Simulation summary

VPdSb (F-43m), at 2.5 GPa | DFT (LDA) | electronic density of states near the Fermi level (within about 0.2 eV) 1.121 states/eV per atom | average v_F 1.340 10⁵ m/s | spin polarization around the Fermi energy 98.18 % | maximum local spin moment 1.837 μ_B
LaAuS2 (Pmma) | hybrid DFT (HSE06) | ΔE_f -1.47 eV/atom